Calculated properties

Crystal & Space group & System & Method & Remark & Formation energy per atom [eV per atom] \\
\hline
Al1 Cu1 O1 Se1 & P4/nmm & - & r2SCAN & doubtful: it includes the strain energy of another functional's geometry & -1.3 \\
Al3 Ga1 In3 Sb7 & R3m & - & PBEsol & - & -0.1 \\
Mg4 O9 Ta2 & P$\bar{3}$c1 & P$\bar{3}$c1 atomic arrangement with 17% mixed pairs & SCAN & doubtful: it includes the strain energy of another functional's geometry & -3.0 \\
Sc2Co2Zn & Immm & - & SCAN & doubtful: it includes the strain energy of another functional's geometry & -0.3 \\
Pd1 Pt1 Sb4 & Fd$\bar{3}$m & - & OFR2 & doubtful: it includes the strain energy of another functional's geometry & -0.2 \\
ordered CuBSTe$_{0.5}$Se$_{0.5}$ & C2 & - & r2SCAN & - & -0.2 \\
Bi1 Hg1 P1 Sr2 & P2$_1$/m & - & PBEsol & - & -0.8 \\
Ca1 Fe1 Li1 O3 & C2 & - & LDA & doubtful: it includes the strain energy of another functional's geometry & -2.3 \\